Calculated properties

trigonal HfSiC₂ (space group P3m1, no. 156), lattice parameters set to TiSiC₂ values
functional: HSEsol
theoretical E_g (direct): 1.327 eV

rhombohedral Sn₃Si₇ (space group R3m, no. 160), (0001) plane strained biaxially by -1%
functional: r2SCAN
remark: doubtful: the gap is so narrow that the bands may be crossed or inverted
theoretical E_g (direct): 0.134 eV

SnSiO4 (space group F222), -2% biaxial strain in the (001) plane
functional: HSE06@PBE
theoretical E_g (direct): 4.156 eV

tetragonal Zn₂SSe (space group P4̄m2, no. 115), (001) plane strained biaxially by -1.6%
functional: HSE06@PBE
theoretical E_g (direct): 2.739 eV

rhombohedral Al₂Ga₃Sb₅ (space group R3m, no. 160), ε = +3% along [11̄00], all other strain components zero
functional: LDA
remark: doubtful: the gap is so narrow that the bands may be crossed or inverted
theoretical E_g (direct): 0.083 eV
observed: Al0.4Ga0.6Sb (alloy, F-43m): band gap = 1.16 eV (300 K, cast ingot, p-type 8.6e17 to 2.8e18 cm-3, optical)

rhombohedral NbTaNa₂O₆ (space group R3, no. 146), under +1.5% shear between [11̄00] and [0001]
functional: PBE0@PBE
theoretical E_g (direct): 7.042 eV

GaB5N3P3 (space group P-6m2), at 2 GPa
functional: GLLB-SC
theoretical E_g (direct): 0.886 eV

orthorhombic Hf₂PbBaO₆ (space group Amm2, no. 38)
functional: PBE0@PBE
theoretical E_g (direct): 5.853 eV